First-principles data

B2GP-PLYP-D3(BJ)//ωB97X-D3(BJ) run on gas-phase dissociative ionization e⁻ + GeMeF3 → GeMeF2⁺ + F + 2 e⁻ (remark: not checked against measurements) finished: 0 K thermochemical threshold energy = 13.76 eV
B2GP-PLYP-D3(BJ)//ωB97X-D3(BJ) run on gas-phase dissociative ionization e⁻ + Cu(hfac) → Cu⁺ + hfac + 2 e⁻, hfac: hexafluoroacetylacetonato (remark: not checked against measurements) finished: 0 K thermochemical threshold energy = 11.77 eV
PBE0-D3(BJ)//ωB97X-D3(BJ) run on electron-impact ion-pair formation from gas-phase C2F3I giving CF2CI⁺ and F⁻, parent molecule: trifluoroiodoethylene (remark: not checked against measurements) finished: 0 K thermochemical threshold energy = 10.47 eV
CCSD(T)//ωB97X-D3(BJ) run on the gas-phase dissociative ionization e⁻ + RuH2Cl → RuHCl + H⁺ + 2 e⁻ (remark: not checked against measurements; a species has a lower, rearranged form; a ground state's spin is unsure) finished: 0 K thermochemical threshold energy = 16.09 eV
CCSD(T)//ωB97X-D3(BJ) run on dissociative attachment process e + CdBr2 → Br + CdBr⁻ in the gas phase (remark: not checked against measurements) finished: 0 K thermochemical threshold energy = 0.95 eV
ωB97M-V//ωB97X-D3(BJ) run on the gas-phase ion-pair formation e⁻ + ZrEtCl2 → ZrEtCl⁺ + Cl⁻ + e⁻ (remark: not checked against measurements) finished: 0 K thermochemical threshold energy = 8.09 eV
r2SCAN-D4//ωB97X-D3(BJ) run on gas-phase dissociative ionization e⁻ + RhCp(CO)(PH3) → Rh(CO)(PH3)⁺ + Cp + 2 e⁻ (remark: not checked against measurements; a ground state's spin is unsure) finished: 0 K thermochemical threshold energy = 10.64 eV
ωB97M-V//ωB97X-D3(BJ) run on gas-phase dissociative electron attachment e⁻ + Ti(MeCp)Br3 → Ti(MeCp)Br2⁻ + Br (remark: not checked against measurements; far from the other functionals) finished: 0 K thermochemical threshold energy = 0.96 eV
ωB97M-V//ωB97X-D3(BJ) run on the gas-phase dissociative electron attachment e⁻ + MoOF → MoF + O⁻ (remark: not checked against measurements; unsure, as CCSD(T) disagrees) finished: 0 K thermochemical threshold energy = 4.85 eV
r2SCAN-D4//ωB97X-D3(BJ) run on gas-phase dissociative electron attachment e⁻ + n-C4F9 → 1-C4F8 + F⁻, parent molecule: nonafluorobutyl radical (remark: not checked against measurements) finished: 0 K thermochemical threshold energy = -0.64 eV
PBE0-D3(BJ)//ωB97X-D3(BJ) run on gas-phase dissociative ionization e⁻ + Sn(CH2SiMe3)Cl3 → Sn(CH2SiMe3)Cl2⁺ + Cl + 2 e⁻ (remark: not checked against measurements) finished: 0 K thermochemical threshold energy = 11.00 eV
r2SCAN-D4//ωB97X-D3(BJ) run on gas-phase EI fragmentation pathway TaF5(PH3) + e⁻ → TaF4(PH3) + F⁺ + 2e⁻ (remark: not checked against measurements) finished: 0 K thermochemical threshold energy = 23.79 eV
PBE0-D3(BJ)//ωB97X-D3(BJ) run on the gas-phase dissociative electron attachment e⁻ + CF3CHFCHF2 → CHF2CHCF3 + F⁻, parent molecule: 1,1,1,2,3,3-hexafluoropropane (remark: not checked against measurements) finished: 0 K thermochemical threshold energy = 1.30 eV
r2SCAN-D4//ωB97X-D3(BJ) run on the gas-phase dissociative ionization e⁻ + CrOBr3 → CrOBr2⁺ + Br + 2 e⁻ (remark: not checked against measurements) finished: 0 K thermochemical threshold energy = 11.84 eV
CCSD(T)//ωB97X-D3(BJ) run on negative-ion formation pathway Cu(OAc) + e⁻ → OAc⁻ + Cu in the gas phase (remark: not checked against measurements) finished: 0 K thermochemical threshold energy = 0.44 eV
r2SCAN-D4//ωB97X-D3(BJ) run on gas-phase EI fragmentation pathway CuHF + e⁻ → CuH + F⁺ + 2e⁻ (remark: not checked against measurements) finished: 0 K thermochemical threshold energy = 21.04 eV
B2GP-PLYP-D3(BJ)//ωB97X-D3(BJ) run on the gas-phase dissociative electron attachment e⁻ + HfMeCl2 → HfMeCl⁻ + Cl (remark: not checked against measurements) finished: 0 K thermochemical threshold energy = 4.46 eV
r2SCAN-D4//ωB97X-D3(BJ) run on gas-phase dissociative ionization e⁻ + Fe(acac)2 → Fe(acac) + acac⁺ (rearranged) + 2 e⁻, acac: acetylacetonato (remark: not checked against measurements; a ground state's spin is unsure) finished: 0 K thermochemical threshold energy = 13.33 eV
PBE0-D3(BJ)//ωB97X-D3(BJ) run on gas-phase EI fragmentation pathway S2Cl2 + e⁻ → SSCl + Cl⁺ + 2e⁻, parent molecule: disulfur dichloride (remark: not checked against measurements) finished: 0 K thermochemical threshold energy = 15.15 eV
PBE0-D3(BJ)//ωB97X-D3(BJ) run on gas-phase dissociative ionization e⁻ + MoCp2(OMe) → MoCp(OMe) + Cp⁺ + 2 e⁻ (remark: not checked against measurements) finished: 0 K thermochemical threshold energy = 11.35 eV
ωB97M-V//ωB97X-D3(BJ) run on gas-phase dissociative electron attachment e⁻ + Rh(thd)(CO)2 → Rh(thd)(CO)⁻ + CO, thd: 2,2,6,6-tetramethyl-3,5-heptanedionato (remark: not checked against measurements) finished: 0 K thermochemical threshold energy = 0.51 eV
r2SCAN-D4//ωB97X-D3(BJ) run on electron-impact ion-pair formation from gas-phase NbFCl giving NbCl⁺ and F⁻ (remark: not checked against measurements) finished: 0 K thermochemical threshold energy = 10.43 eV
ωB97M-V//ωB97X-D3(BJ) run on the gas-phase dissociative ionization e⁻ + TiCl(NH2)3 → TiCl(NH2)2 + NH2⁺ + 2 e⁻ (remark: not checked against measurements) finished: 0 K thermochemical threshold energy = 14.53 eV
PBE0-D3(BJ)//ωB97X-D3(BJ) run on gas-phase ion-pair formation e⁻ + CF3C≡CH → CF2CCH⁺ + F⁻ + e⁻, parent molecule: 3,3,3-trifluoropropyne (remark: not checked against measurements) finished: 0 K thermochemical threshold energy = 9.78 eV